Computed values

As2O3 in R3m was studied in r2SCAN+rVV10, where its net magnetic moment μ equals 0.00 μ_B/atom.
Within r2SCAN0, benitoite-type KZnP3O9 is found to have a net magnetic moment μ of 0.00 μ_B/atom.
KPd2Tl in P6_3/mmc was studied in r2SCAN, where its net magnetic moment μ equals 0.00 μ_B/atom.
Within r2SCAN, Co2NiB3 in P2_1/m is found to have a net magnetic moment μ of 0.00 μ_B/atom.